First-principles data

| Formula | Symmetry | Functional | Electron effective mass for density of states calculations [m₀] | Conduction-band effective DOS at 300 K [per cm³] | Energy of the next conduction band above the lowest one [eV] | Hole eff. mass [m₀] | Valence-band density-of-states effective mass [m₀] | Effective density of states at the valence band edge at 300 K [per cm³] |
|---|---|---|---|---|---|---|---|---|
| CCsN₂Rb | Cm, no. 8 | DFT-r2SCAN | 0.59 | 1.1e+19 | 0.44 | 2.2 | 3.8 | 1.9e+20 |